Relaxed structures from a DFT study of these cases:
- an In vacancy with added 2 H near the interface of amorphous HfO2 on amorphous In2O3
- an In vacancy near the interface of amorphous HfO2 on amorphous In2O3

They can include metastable forms and reference structures, such as a clean host or a free molecule. Learned potentials proposed many of the starting structures, and made any amorphous part.

A periodic cell (H2Hf40In51O158, charge +5), relaxed in r2SCAN:
251
Lattice="11 0 0 0 11 0 0 0 26.2338" pbc="T T T"
O 0.021 4.473 0.107
O 10.874 9.471 0.055
Hf 5.287 5.43 0.165
Hf 7.719 8.193 0.302
O 5.816 9.462 0.293
O 9.495 7.219 0.386
In 9.747 0.195 0.521
O 1.139 0.782 0.5
O 7.685 0.876 0.629
O 3.702 6.463 0.72
In 1.588 5.698 0.852
O 2.743 3.635 0.971
In 0.729 2.854 1.238
O 2.746 9.548 1.266
In 5.768 0.336 1.377
In 4.405 8.293 1.45
O 3.81 1.209 1.586
O 8.634 9.527 1.694
O 9.91 1.925 1.756
In 7.965 2.851 1.906
O 5.576 4.738 2.018
O 6.622 7.517 2.014
In 10.568 8.503 2.018
O 1.086 7.163 2.424
In 2.163 0.162 2.466
O 6.103 2.109 2.528
In 4.207 3.13 2.565
O 0.716 4.59 2.616
O 8.304 4.624 3.137
O 1.383 1.96 3.229
O 0.245 10.252 3.206
In 6.619 5.881 3.425
In 7.507 8.956 3.423
O 5.794 10.255 3.351
O 4.148 7.718 3.472
In 10.164 5.608 3.625
O 9.438 7.652 3.689
In 10.339 1.397 3.775
O 8.27 1.795 3.91
O 3.35 4.668 4.034
In 2.383 6.695 3.959
In 1.436 3.706 4.43
In 6.374 1.02 4.476
O 2.783 10.652 4.542
O 4.491 2.173 4.608
O 10.356 3.408 4.758
O 6.782 7.408 4.881
In 4.354 9.188 4.927
O 0.865 5.726 5.127
In 0.9 9.803 5.199
In 8.334 3.592 5.269
O 8.042 9.857 5.273
O 6.418 4.688 5.377
O 2.321 8.163 5.56
O 10.783 0.681 5.682
In 4.482 3.975 5.688
O 9.051 5.723 5.702
In 8.887 7.862 5.825
In 3.323 1.078 6.051
O 5.231 10.893 6.142
O 7.481 1.846 6.323
O 2.026 2.869 6.308
In 8.948 0.092 6.633
O 10.477 9.087 6.568
In 10.743 5.199 6.839
In 6.215 6.418 6.756
O 4.726 8.18 6.924
O 4.27 5.502 7.147
In 2.849 7.12 7.327
In 0.456 1.877 7.391
O 4.383 2.6 7.4
O 2.024 0.17 7.496
O 9.855 3.361 7.487
O 7.412 8.032 7.567
In 5.945 9.636 7.761
In 6.151 1.626 7.878
O 1.622 5.319 7.965
O 10.165 6.673 8.226
O 10.261 0.39 8.321
In 2.983 3.835 8.429
O 7.522 10.93 8.389
In 0.397 9.469 8.485
O 7.302 5.412 8.614
O 1.739 7.918 8.856
O 4.875 0.195 9.037
In 8.738 3.699 9.228
In 8.451 7.232 9.191
O 1.522 2.452 9.262
In 2.733 0.638 9.482
O 6.734 2.708 9.57
In 0.677 6.153 9.673
O 9.691 9.065 9.711
In 9.004 0.124 9.971
O 4.054 4.359 10.109
In 6.031 4.704 10.12
O 10.234 4.698 10.229
O 1.422 10.272 10.256
O 9.373 2.111 10.629
O 3.395 7.221 10.848
O 4.802 7.486 10.827
In 5.532 1.135 10.874
In 0.33 3.018 11.068
O 7.858 7.638 11.13
O 3.559 1.472 11.239
H 5.73 9.29 11.285
O 1.54 4.826 11.426
O 0.465 7.279 11.455
In 2.009 8.758 11.499
O 7.478 4.67 11.626
O 5.387 6.382 11.57
In 9.72 8.436 11.783
O 5.612 10.115 11.778
In 3.482 5.259 11.981
O 8.971 10.402 11.989
O 6.931 1.402 12.274
In 8.305 2.953 12.493
O 0.894 1.683 12.702
H 4.273 9.62 12.677
In 7.377 6.442 12.778
O 10.22 3.801 12.94
In 0.084 5.649 12.866
In 2.961 2.261 13.101
O 4.471 3.749 13.121
O 3.542 9.083 13.108
O 0.701 9.431 13.067
In 7.219 10.525 13.181
O 9.409 7.029 13.393
In 10.394 10.98 13.484
O 3.367 6.345 13.833
O 6.374 8.569 13.802
O 9.263 1.643 13.995
O 1.684 3.888 14.114
O 7.276 3.514 14.348
O 3.689 0.829 14.414
O 6.107 6.122 14.507
Hf 0.146 2.676 14.575
Hf 4.463 7.834 14.645
O 9.128 9.49 14.619
In 2.199 10.275 14.555
O 0.552 6.224 14.839
Hf 5.423 4.08 14.898
O 6.988 0.309 15.081
O 0.604 0.578 15.143
Hf 10.364 7.898 15.263
O 6.566 8.49 15.282
Hf 2.332 5.426 15.466
O 1.206 8.719 15.624
Hf 8.015 2.121 15.677
O 9.697 3.535 15.732
O 3.882 9.552 15.822
O 3.584 3.816 15.863
Hf 4.912 0.537 16.118
O 9.013 6.341 16.13
O 5.902 2.44 16.237
O 3.499 7.041 16.27
Hf 7.078 6.668 16.46
Hf 8.128 9.978 16.485
O 9.249 0.681 16.585
O 0.963 2.53 16.552
O 5.758 5.12 16.72
O 9.809 8.801 17.001
Hf 9.355 4.652 17.338
Hf 2.366 8.476 17.323
Hf 0.217 0.832 17.363
O 3.576 1.042 17.446
O 1.833 5.063 17.375
O 6.271 10.721 17.375
O 7.164 8.318 17.476
Hf 2.614 3.111 17.64
O 8.062 3.095 17.56
O 1.389 10.258 17.897
Hf 6.299 3.855 18.133
O 0.828 7.431 18.131
O 7.633 5.56 18.268
O 4.451 3.254 18.556
O 8.492 10.138 18.743
O 10.653 4.45 18.757
O 1.546 1.639 18.887
O 10.111 1.507 18.969
Hf 10.218 8.583 19.053
O 3.324 8.981 19.054
Hf 6.499 9.624 19.07
Hf 2.956 0.077 19.325
Hf 1.281 5.802 19.391
O 2.159 3.857 19.595
O 5.816 7.83 19.557
O 3.193 6.243 19.684
O 8.971 7.303 19.839
O 4.978 10.781 19.805
Hf 0.246 2.894 20.087
O 6.094 4.471 20.123
Hf 8.909 0.52 20.33
Hf 7.1 6.413 20.325
O 10.505 10.019 20.403
O 7.176 1.784 20.49
Hf 4.086 3.595 20.526
O 0.426 7.548 20.639
Hf 4.014 7.661 20.657
O 3.629 1.634 20.798
O 7.143 10.174 20.991
O 0.327 4.945 21.142
O 2.085 10.568 21.074
O 9.577 2.423 21.248
O 8.469 5.11 21.263
Hf 5.648 0.723 21.506
O 5.436 6.636 21.679
Hf 7.461 3.451 21.778
O 1.12 2.445 21.896
Hf 9.884 6.552 21.874
O 3.197 4.639 21.955
O 7.802 7.519 22.027
Hf 0.844 9.22 21.957
O 5.38 2.786 22.126
O 2.718 7.983 22.181
O 9.117 0.125 22.303
Hf 2.501 0.991 22.683
O 9.977 8.521 22.734
O 4.263 10.815 22.661
Hf 7.997 9.509 22.886
Hf 1.293 4.392 22.98
Hf 10.21 1.656 23.136
O 0.704 0.228 23.182
O 6.482 4.721 23.191
O 0.484 6.362 23.304
O 8.197 2.71 23.439
O 6.733 0.244 23.463
Hf 6.597 6.702 23.546
Hf 4.428 4.304 23.577
O 6.145 8.738 23.663
O 2.967 2.706 23.78
O 10.718 3.515 23.847
O 8.999 6.259 23.944
O 1.152 8.88 23.996
Hf 2.611 7.205 24.151
O 4.663 6.269 24.268
O 2.52 5.152 24.398
Hf 4.98 10.215 24.49
O 2.984 0.286 24.748
Hf 10.422 7.796 24.792
O 8.538 8.991 24.843
O 9.357 1.04 24.9
Hf 7.379 1.688 25.003
O 3.565 8.789 25.047
In 9.363 4.551 25.135
O 5.407 1.021 25.509
O 4.938 3.723 25.463
O 6.798 6.565 25.676
O 1.257 7.266 25.739
Hf 1.829 9.925 25.718
In 3.462 2.095 25.829
O 7.835 3.493 26.084

A periodic cell (H2Hf40In51O158, charge +5), relaxed in r2SCAN:
251
Lattice="11 0 0 0 11 0 0 0 26.2338" pbc="T T T"
O 0.006 4.474 0.111
O 10.865 9.468 0.059
Hf 5.265 5.445 0.167
Hf 7.704 8.2 0.298
O 5.801 9.472 0.288
O 9.48 7.223 0.391
In 9.736 0.194 0.528
O 1.117 0.78 0.505
O 7.666 0.877 0.631
O 3.682 6.485 0.711
In 1.57 5.7 0.867
O 2.716 3.642 0.975
In 0.705 2.854 1.246
O 2.734 9.555 1.275
In 5.738 0.348 1.371
In 4.392 8.303 1.472
O 3.777 1.215 1.586
O 8.617 9.53 1.686
O 9.89 1.924 1.76
In 7.939 2.844 1.897
O 5.527 4.756 2.022
O 6.582 7.533 2.005
In 10.548 8.499 2.025
O 1.077 7.17 2.429
In 2.135 0.161 2.48
O 6.065 2.125 2.522
In 4.17 3.14 2.571
O 0.685 4.59 2.622
O 8.248 4.631 3.13
O 1.346 1.957 3.242
O 0.216 10.248 3.218
O 5.753 10.267 3.335
In 6.564 5.907 3.423
In 7.473 8.979 3.406
O 4.119 7.722 3.497
In 10.126 5.6 3.62
O 9.409 7.635 3.677
In 10.299 1.39 3.787
O 8.231 1.782 3.885
O 3.298 4.675 4.043
In 2.349 6.701 3.982
In 1.389 3.697 4.445
In 6.326 1.032 4.468
O 4.441 2.19 4.61
O 2.736 10.646 4.558
O 10.297 3.422 4.744
O 6.742 7.443 4.873
In 4.319 9.196 4.95
O 0.829 5.721 5.133
In 8.261 3.62 5.209
In 0.855 9.792 5.221
O 8.07 9.871 5.211
O 6.342 4.736 5.355
O 2.277 8.156 5.591
O 10.746 0.676 5.701
In 4.425 3.996 5.697
O 9.003 5.72 5.702
In 8.843 7.87 5.806
In 3.27 1.083 6.055
O 5.184 10.902 6.13
O 7.423 1.938 6.289
O 1.958 2.857 6.332
In 8.91 0.089 6.63
O 10.436 9.076 6.598
In 6.146 6.45 6.738
In 10.707 5.175 6.822
O 4.662 8.19 6.958
O 4.215 5.515 7.181
O 4.325 2.633 7.395
In 2.781 7.13 7.38
O 1.972 0.169 7.52
In 0.426 1.804 7.45
O 9.898 3.325 7.498
O 7.353 8.033 7.556
In 6.077 1.62 7.811
In 5.851 9.638 7.845
O 1.562 5.306 8.012
O 10.13 6.621 8.22
O 7.444 10.953 8.206
O 10.139 0.379 8.4
In 2.921 3.827 8.452
In 0.32 9.49 8.539
O 7.272 5.379 8.595
O 1.662 7.902 8.924
O 4.793 0.228 8.969
In 8.701 3.536 9.146
In 8.411 7.219 9.147
O 1.488 2.431 9.33
In 2.723 0.622 9.519
O 6.687 2.708 9.547
In 0.565 6.119 9.705
O 9.608 9.005 9.709
In 8.71 10.978 10.013
In 5.985 4.716 10.054
O 4.027 4.274 10.153
O 9.999 4.704 10.308
O 1.403 10.256 10.271
O 9.257 2.054 10.673
In 5.643 1.12 10.828
O 3.472 7.204 10.816
O 4.877 7.478 10.951
O 6.804 10.394 10.961
In 0.239 2.982 11.095
O 7.978 7.422 11.139
H 8.489 4.964 11.2
O 3.646 1.264 11.309
O 1.466 4.811 11.377
O 0.463 7.262 11.5
In 2.041 8.722 11.463
O 7.619 4.705 11.624
O 5.42 6.288 11.591
In 9.72 8.406 11.79
In 3.422 5.258 11.978
O 9.189 10.4 12.066
O 6.657 1.612 12.555
In 8.307 2.864 12.561
O 0.936 1.7 12.719
H 4.216 9.812 12.792
In 0.097 5.638 12.927
In 7.345 6.568 12.883
O 10.209 3.788 12.953
In 7.292 10.624 13.037
In 3.021 2.224 13.066
O 4.458 3.787 13.127
O 3.629 9.094 13.07
O 0.88 9.44 13.1
O 9.42 7.025 13.451
In 10.508 10.941 13.534
O 6.414 8.611 13.707
O 3.33 6.408 13.797
O 9.315 1.613 14.02
O 1.7 3.919 14.093
O 3.727 0.798 14.398
O 7.355 3.604 14.401
O 6.067 6.146 14.525
Hf 0.194 2.675 14.586
Hf 4.496 7.841 14.629
In 2.244 10.25 14.583
O 9.236 9.464 14.67
Hf 5.448 4.045 14.899
O 0.564 6.196 14.893
O 7.067 0.269 15.036
O 0.667 0.585 15.178
O 6.599 8.519 15.202
Hf 10.388 7.876 15.325
Hf 2.368 5.431 15.467
Hf 8.048 2.102 15.675
O 1.228 8.707 15.67
O 9.737 3.514 15.752
O 3.928 9.537 15.811
O 3.603 3.806 15.857
Hf 4.945 0.525 16.102
O 9.004 6.324 16.145
O 5.927 2.41 16.189
O 3.544 7.04 16.259
Hf 7.074 6.659 16.472
Hf 8.161 9.973 16.461
O 9.281 0.675 16.601
O 0.995 2.54 16.559
O 5.775 5.086 16.714
O 9.807 8.766 17.049
Hf 9.364 4.639 17.337
Hf 2.39 8.452 17.345
Hf 0.252 0.831 17.374
O 3.597 1.029 17.422
O 1.879 5.072 17.38
O 7.127 8.333 17.431
O 6.314 10.746 17.359
Hf 2.641 3.114 17.639
O 8.07 3.083 17.563
O 1.415 10.248 17.912
O 0.847 7.425 18.148
Hf 6.32 3.849 18.152
O 7.63 5.563 18.273
O 4.477 3.23 18.561
O 10.673 4.451 18.749
O 8.498 10.129 18.753
O 1.573 1.641 18.887
O 10.134 1.503 18.977
Hf 10.232 8.579 19.079
O 3.358 8.986 19.059
Hf 6.508 9.637 19.057
Hf 2.974 0.078 19.324
Hf 1.297 5.798 19.401
O 2.179 3.858 19.597
O 5.837 7.84 19.563
O 3.206 6.259 19.687
O 4.999 10.805 19.789
O 8.976 7.3 19.85
Hf 0.259 2.894 20.09
O 6.1 4.473 20.131
Hf 8.918 0.52 20.331
Hf 7.104 6.418 20.337
O 10.513 10.025 20.419
O 7.185 1.79 20.491
Hf 4.098 3.59 20.532
O 0.433 7.547 20.651
Hf 4.027 7.671 20.67
O 3.637 1.633 20.806
O 7.143 10.174 20.991
O 0.336 4.94 21.142
O 2.1 10.56 21.07
O 9.587 2.424 21.25
O 8.477 5.109 21.269
Hf 5.657 0.723 21.51
O 5.442 6.637 21.683
Hf 7.469 3.452 21.784
O 1.129 2.443 21.895
Hf 9.889 6.552 21.882
O 3.205 4.637 21.955
O 7.804 7.519 22.036
Hf 0.849 9.226 21.969
O 5.389 2.784 22.132
O 2.724 7.983 22.191
O 9.112 0.128 22.305
Hf 2.507 0.988 22.681
O 9.977 8.521 22.74
O 4.268 10.814 22.66
Hf 7.995 9.51 22.886
Hf 1.298 4.388 22.983
Hf 10.211 1.653 23.14
O 0.704 0.221 23.168
O 6.484 4.723 23.195
O 0.484 6.357 23.306
O 8.204 2.713 23.445
O 6.733 0.244 23.465
Hf 4.43 4.305 23.582
Hf 6.599 6.703 23.555
O 6.14 8.739 23.663
O 2.966 2.707 23.779
O 10.725 3.509 23.85
O 8.997 6.257 23.949
O 1.148 8.879 24.006
Hf 2.606 7.205 24.163
O 4.661 6.272 24.268
O 2.522 5.151 24.399
Hf 4.973 10.213 24.496
O 2.972 0.288 24.747
Hf 10.416 7.794 24.8
O 8.53 8.99 24.842
O 9.352 1.034 24.902
Hf 7.373 1.684 25.003
In 9.356 4.542 25.131
O 3.555 8.795 25.052
O 5.394 1.029 25.504
O 4.921 3.732 25.473
O 6.791 6.564 25.68
O 1.243 7.258 25.744
Hf 1.82 9.93 25.727
In 3.446 2.103 25.831
O 7.825 3.489 26.079

A periodic cell (H2Hf40In51O158, charge +5), relaxed in r2SCAN:
251
Lattice="11 0 0 0 11 0 0 0 26.2338" pbc="T T T"
O 10.888 9.466 0.049
O 0.015 4.481 0.152
Hf 5.292 5.447 0.172
Hf 7.727 8.216 0.303
O 5.834 9.475 0.271
O 9.506 7.226 0.396
O 1.122 0.77 0.52
In 9.773 0.202 0.558
O 7.69 0.876 0.649
O 3.727 6.504 0.734
In 1.62 5.687 0.848
O 2.74 3.646 0.971
In 0.727 2.848 1.271
O 2.771 9.547 1.286
In 5.753 0.352 1.381
In 4.452 8.323 1.518
O 3.792 1.223 1.572
O 8.652 9.524 1.701
O 9.904 1.932 1.792
In 7.952 2.861 1.916
O 5.577 4.745 2.01
O 6.62 7.572 2.015
In 10.584 8.479 2.01
O 1.107 7.137 2.43
In 2.154 0.162 2.481
O 6.095 2.104 2.562
In 4.2 3.129 2.587
O 0.768 4.57 2.648
O 8.295 4.685 3.089
O 0.219 10.232 3.178
O 1.343 1.934 3.258
O 5.689 10.213 3.281
In 6.588 5.972 3.397
In 7.524 9.038 3.445
O 4.211 7.636 3.53
In 10.201 5.588 3.598
O 9.508 7.662 3.744
In 10.301 1.412 3.839
O 8.264 1.885 3.935
In 2.417 6.613 3.947
O 3.372 4.615 4.087
In 6.372 0.97 4.504
In 1.47 3.658 4.471
O 4.348 2.103 4.572
O 2.7 10.61 4.554
O 10.361 3.423 4.824
O 6.91 7.537 4.895
In 4.301 9.191 4.921
In 0.832 9.695 5.143
O 7.85 10.323 5.069
In 8.232 3.657 5.16
O 0.895 5.697 5.156
O 6.326 4.942 5.262
O 2.274 8.123 5.521
O 9.05 5.597 5.648
O 10.766 0.58 5.707
In 4.635 3.85 5.698
In 8.9 7.647 5.851
In 3.222 1.029 6.071
O 6.842 2.389 6.128
O 5.107 10.841 6.146
O 1.882 2.78 6.381
O 10.342 9.027 6.547
In 6.089 6.502 6.73
In 9.025 10.777 6.659
In 10.725 4.989 6.768
O 4.649 8.142 6.944
O 4.196 5.426 7.138
In 2.749 7.021 7.27
O 4.245 2.535 7.406
In 0.384 1.729 7.47
O 9.813 3.208 7.509
O 7.371 8.089 7.541
O 1.943 0.082 7.601
In 6.055 1.625 7.833
In 5.824 9.646 7.827
O 1.506 5.229 7.998
O 7.459 0.019 8.106
O 10.048 6.533 8.084
O 10.164 0.281 8.429
In 2.869 3.756 8.385
O 7.227 5.423 8.547
In 0.405 9.486 8.582
O 1.626 7.839 8.768
O 4.794 0.197 8.999
In 8.413 7.217 9.133
In 8.673 3.55 9.162
O 1.443 2.369 9.341
In 2.715 0.583 9.575
O 6.672 2.719 9.554
In 0.511 6.135 9.619
O 9.643 8.968 9.686
In 5.954 4.732 9.992
In 8.693 10.963 9.995
O 4.007 4.249 10.061
O 9.951 4.751 10.311
O 1.452 10.173 10.393
O 9.25 2.058 10.661
In 5.619 1.103 10.852
O 3.381 7.202 10.87
O 6.822 10.415 10.927
O 4.786 7.489 10.979
In 0.227 2.942 11.085
O 7.958 7.465 11.114
H 8.448 4.979 11.183
O 3.629 1.374 11.3
O 1.424 4.742 11.366
O 0.471 7.213 11.426
O 5.365 6.278 11.543
O 7.577 4.708 11.6
In 2.012 8.713 11.699
In 3.389 5.177 11.848
In 9.739 8.419 11.79
O 9.177 10.438 12.031
In 8.281 2.864 12.549
O 6.637 1.608 12.57
O 0.926 1.64 12.734
In 10.994 5.62 12.847
In 7.285 6.594 12.832
O 10.201 3.742 12.936
In 7.294 10.628 13.047
In 3.011 2.236 13.102
O 4.416 3.843 13.144
O 0.459 9.121 13.23
O 3.345 9.044 13.33
O 9.36 6.999 13.415
In 10.493 10.955 13.504
H 2.426 6.936 13.618
O 3.24 6.408 13.689
O 6.39 8.647 13.656
O 9.293 1.617 14.032
O 1.677 3.881 14.138
O 7.345 3.623 14.394
O 3.727 0.895 14.507
O 6.011 6.177 14.48
Hf 0.173 2.648 14.602
Hf 4.48 8.027 14.649
O 9.113 9.515 14.636
O 0.664 6.324 14.722
In 2.3 10.321 14.687
Hf 5.45 4.091 14.896
O 7.035 0.326 15.062
O 0.652 0.553 15.17
Hf 10.448 8.004 15.17
O 6.561 8.565 15.157
Hf 2.314 5.374 15.537
Hf 8.053 2.142 15.689
O 9.76 3.562 15.746
O 1.275 8.78 15.702
O 3.614 3.832 15.886
O 4.008 9.587 15.946
O 9.053 6.377 16.114
Hf 4.998 0.581 16.154
O 5.949 2.479 16.244
O 3.458 7.045 16.16
Hf 7.117 6.698 16.408
Hf 8.178 10.008 16.458
O 9.288 0.719 16.606
O 1 2.497 16.572
O 5.795 5.15 16.686
O 9.873 8.84 16.976
Hf 9.389 4.698 17.336
Hf 0.244 0.815 17.406
O 1.79 5.04 17.381
Hf 2.392 8.443 17.378
O 7.138 8.363 17.388
O 6.364 10.806 17.411
O 3.631 1.077 17.485
O 8.101 3.137 17.564
Hf 2.648 3.072 17.678
O 1.448 10.253 17.934
Hf 6.336 3.9 18.122
O 7.647 5.609 18.238
O 0.847 7.419 18.155
O 4.484 3.308 18.557
O 10.657 4.466 18.785
O 8.54 10.114 18.754
O 1.572 1.633 18.912
O 10.138 1.506 18.994
Hf 10.23 8.592 19.042
O 3.366 8.983 19.085
Hf 6.539 9.636 19.064
Hf 2.996 0.073 19.346
Hf 1.285 5.804 19.436
O 5.856 7.835 19.541
O 2.184 3.86 19.602
O 3.206 6.267 19.651
O 8.986 7.313 19.825
O 5.02 10.779 19.815
Hf 0.263 2.899 20.107
O 6.142 4.477 20.121
Hf 8.936 0.513 20.349
Hf 7.131 6.421 20.329
O 10.539 10.014 20.408
O 7.211 1.782 20.509
Hf 4.127 3.6 20.536
O 0.441 7.536 20.654
Hf 4.047 7.658 20.66
O 3.666 1.642 20.796
O 7.181 10.173 20.989
O 2.115 10.572 21.089
O 0.353 4.937 21.166
O 9.602 2.425 21.269
O 8.505 5.114 21.264
Hf 5.681 0.725 21.52
O 5.47 6.638 21.672
Hf 7.499 3.454 21.788
O 1.147 2.447 21.905
Hf 9.908 6.552 21.897
O 3.228 4.653 21.953
O 7.833 7.518 22.035
Hf 0.868 9.221 21.963
O 5.411 2.796 22.129
O 2.742 7.979 22.175
O 9.146 0.122 22.315
Hf 2.523 0.992 22.696
O 10.002 8.521 22.745
O 4.285 10.831 22.672
Hf 8.019 9.51 22.893
Hf 1.325 4.383 23.002
O 0.724 0.228 23.187
Hf 10.23 1.654 23.163
O 6.512 4.729 23.195
O 0.506 6.357 23.317
O 6.758 0.245 23.463
O 8.223 2.711 23.454
Hf 4.46 4.313 23.581
Hf 6.626 6.708 23.558
O 6.161 8.742 23.652
O 2.984 2.72 23.777
O 10.753 3.51 23.877
O 9.019 6.258 23.956
O 1.176 8.881 24.001
Hf 2.632 7.213 24.156
O 4.685 6.28 24.259
O 2.547 5.157 24.413
Hf 5 10.215 24.503
O 2.991 0.298 24.763
Hf 10.444 7.801 24.805
O 8.552 8.989 24.842
O 9.377 1.031 24.921
Hf 7.401 1.685 25.021
O 3.578 8.802 25.038
In 9.38 4.551 25.154
O 5.422 1.034 25.506
O 4.947 3.737 25.466
O 6.814 6.575 25.687
O 1.278 7.266 25.746
Hf 1.849 9.924 25.735
In 3.476 2.114 25.831
O 7.847 3.489 26.087

A periodic cell (H2Hf40In51O158, charge +5), relaxed in r2SCAN:
251
Lattice="11 0 0 0 11 0 0 0 26.2338" pbc="T T T"
O 10.883 9.474 0.046
O 0.01 4.473 0.132
Hf 5.312 5.432 0.154
Hf 7.728 8.197 0.28
O 5.826 9.468 0.289
O 9.504 7.219 0.364
In 9.755 0.196 0.514
O 1.143 0.779 0.505
O 7.693 0.885 0.629
O 3.718 6.455 0.706
In 1.605 5.687 0.819
O 2.751 3.629 0.963
In 0.739 2.846 1.245
O 2.747 9.546 1.26
In 5.775 0.339 1.373
In 4.408 8.293 1.425
O 3.817 1.206 1.586
O 8.646 9.523 1.682
O 9.924 1.914 1.765
In 7.978 2.836 1.897
O 5.589 4.727 2.003
O 6.637 7.505 1.99
In 10.582 8.491 1.999
O 1.093 7.139 2.4
In 2.172 0.151 2.469
O 6.114 2.104 2.536
In 4.219 3.121 2.563
O 0.759 4.571 2.627
O 8.33 4.606 3.127
O 1.388 1.94 3.238
O 0.254 10.232 3.209
O 5.795 10.246 3.346
In 6.646 5.867 3.397
O 4.164 7.702 3.446
In 7.508 8.95 3.396
In 10.197 5.584 3.611
O 9.458 7.619 3.66
In 10.35 1.372 3.784
O 8.283 1.779 3.903
In 2.402 6.662 3.918
O 3.372 4.638 4.035
In 1.46 3.672 4.445
In 6.385 1.004 4.477
O 4.494 2.142 4.614
O 2.785 10.639 4.557
O 10.374 3.394 4.775
O 6.81 7.391 4.85
In 4.358 9.174 4.905
O 0.903 5.698 5.13
In 8.342 3.573 5.248
In 0.904 9.768 5.199
O 8.077 9.84 5.232
O 6.438 4.673 5.354
O 2.329 8.134 5.514
O 10.792 0.651 5.696
In 4.512 3.944 5.685
O 9.072 5.699 5.703
In 8.905 7.838 5.773
In 3.336 1.04 6.081
O 5.248 10.873 6.147
O 7.501 1.827 6.317
O 2.028 2.81 6.329
In 8.961 0.044 6.633
O 10.473 9.057 6.573
In 6.217 6.416 6.711
In 10.769 5.134 6.822
O 4.732 8.158 6.883
O 4.304 5.478 7.129
In 2.856 7.061 7.259
In 0.469 1.812 7.423
O 4.407 2.579 7.394
O 2.033 0.113 7.545
O 9.891 3.31 7.515
O 7.41 8.017 7.54
In 5.916 9.608 7.783
In 6.166 1.596 7.866
O 1.653 5.245 7.949
O 10.241 6.635 8.198
O 10.28 0.308 8.347
In 2.984 3.752 8.44
O 7.526 10.9 8.37
In 0.408 9.389 8.512
O 7.332 5.395 8.618
O 1.78 7.869 8.786
O 4.857 0.156 9.014
In 8.508 7.184 9.087
In 8.752 3.68 9.234
O 1.538 2.371 9.305
In 2.703 0.524 9.554
O 6.749 2.668 9.565
In 0.752 6.115 9.656
O 9.652 8.975 9.703
In 8.982 0.1 9.959
O 4.052 4.303 10.112
In 6.025 4.661 10.091
O 10.246 4.703 10.222
O 1.394 10.145 10.369
O 9.366 2.092 10.626
In 5.587 0.999 10.853
O 3.356 7.2 10.948
O 4.756 7.502 10.926
H 7.165 8.454 11.042
In 0.321 2.996 11.066
O 7.754 7.656 11.071
O 3.61 1.289 11.293
O 1.556 4.772 11.412
O 0.494 7.226 11.418
O 6.19 9.906 11.386
O 5.395 6.346 11.541
O 7.505 4.67 11.575
H 5.406 9.359 11.553
In 1.993 8.72 11.742
In 9.787 8.443 11.776
In 3.488 5.219 11.994
O 9.001 10.409 11.95
O 6.901 1.372 12.309
In 8.28 2.93 12.484
O 0.908 1.641 12.693
In 0.066 5.621 12.83
In 7.356 6.366 12.81
O 10.213 3.77 12.912
In 2.984 2.225 13.08
O 4.482 3.702 13.103
O 0.348 9.167 13.19
In 7.274 10.507 13.225
O 9.343 6.993 13.275
O 3.311 9.069 13.327
In 10.41 0 13.453
O 6.308 8.581 13.748
O 3.465 6.254 13.866
O 9.258 1.643 13.992
O 1.658 3.897 14.103
O 7.255 3.526 14.32
O 3.719 0.912 14.495
O 6.156 6.109 14.501
Hf 0.143 2.679 14.575
Hf 4.38 7.928 14.619
O 8.995 9.539 14.583
In 2.276 10.353 14.701
O 0.565 6.318 14.753
Hf 5.395 4.12 14.893
O 6.963 0.362 15.102
O 0.605 0.573 15.123
Hf 10.409 8.021 15.148
O 6.468 8.528 15.24
Hf 2.31 5.453 15.449
Hf 8.01 2.169 15.675
O 9.709 3.585 15.702
O 1.213 8.794 15.663
O 3.567 3.85 15.862
O 3.905 9.619 15.969
O 9.01 6.404 16.077
Hf 4.939 0.584 16.17
O 3.421 7.09 16.245
O 5.91 2.513 16.265
Hf 7.075 6.721 16.416
O 0.959 2.525 16.543
Hf 8.128 10.028 16.484
O 9.251 0.733 16.58
O 5.734 5.189 16.709
O 9.836 8.87 16.937
Hf 9.366 4.725 17.302
Hf 0.201 0.853 17.387
O 1.791 5.08 17.356
O 7.156 8.379 17.438
Hf 2.366 8.499 17.356
O 6.321 10.812 17.426
O 3.587 1.1 17.491
O 8.078 3.167 17.535
Hf 2.604 3.14 17.639
O 1.39 10.293 17.92
Hf 6.298 3.913 18.1
O 0.811 7.455 18.134
O 7.635 5.617 18.234
O 4.443 3.331 18.541
O 8.521 10.146 18.744
O 10.634 4.482 18.751
O 1.529 1.672 18.895
O 10.097 1.535 18.976
Hf 10.212 8.618 19.018
O 3.303 9.008 19.095
Hf 6.515 9.648 19.073
Hf 2.953 0.11 19.334
Hf 1.267 5.826 19.382
O 5.819 7.85 19.535
O 2.152 3.887 19.592
O 3.187 6.269 19.656
O 8.979 7.328 19.814
O 4.98 10.787 19.813
Hf 0.235 2.929 20.085
O 6.113 4.492 20.107
Hf 8.915 0.536 20.339
Hf 7.112 6.434 20.299
O 10.515 10.033 20.395
O 7.185 1.796 20.495
Hf 4.091 3.626 20.512
O 0.427 7.567 20.637
Hf 4.019 7.673 20.643
O 3.636 1.663 20.784
O 7.159 10.194 20.988
O 0.322 4.966 21.139
O 2.074 10.609 21.088
O 9.575 2.448 21.254
O 8.473 5.135 21.252
Hf 5.65 0.746 21.5
O 5.452 6.649 21.661
Hf 7.47 3.471 21.768
O 1.118 2.469 21.894
O 3.203 4.668 21.947
Hf 9.889 6.574 21.862
Hf 0.85 9.229 21.939
O 7.813 7.545 22.011
O 5.384 2.812 22.112
O 2.729 8 22.169
O 9.134 0.141 22.308
Hf 2.498 1.013 22.687
O 9.987 8.541 22.729
O 4.267 10.843 22.662
Hf 8.008 9.527 22.882
Hf 1.297 4.413 22.974
Hf 10.217 1.684 23.141
O 0.711 0.265 23.22
O 6.49 4.734 23.187
O 0.493 6.383 23.295
O 8.198 2.73 23.437
O 6.74 0.262 23.459
Hf 6.603 6.716 23.52
Hf 4.435 4.319 23.566
O 6.156 8.754 23.658
O 2.976 2.727 23.775
O 10.725 3.544 23.853
O 9.008 6.276 23.93
O 1.166 8.898 23.983
Hf 2.623 7.221 24.139
O 4.668 6.285 24.249
O 2.521 5.167 24.4
Hf 4.99 10.233 24.482
O 2.998 0.303 24.752
Hf 10.437 7.81 24.777
O 8.553 9.013 24.836
O 9.362 1.066 24.905
Hf 7.387 1.706 24.998
O 3.575 8.803 25.043
In 9.366 4.577 25.14
O 5.419 1.032 25.511
O 4.949 3.733 25.45
O 6.81 6.573 25.652
O 1.268 7.275 25.727
Hf 1.835 9.94 25.707
In 3.477 2.107 25.823
O 7.838 3.51 26.085
